DFT results

* Si on As's site with added H near the interface of Al2O3 on As-terminated In0.5Ga0.5As(001), 3.8 Å into the In0.5Ga0.5As from interface 1, the upper As-terminated (001) face of In0.5Ga0.5As against Al2O3: HISS (remark: one site in one model; shallow levels aren't counted) equilibrium defect charge state across the full band gap of In0.5Ga0.5As 0.00 e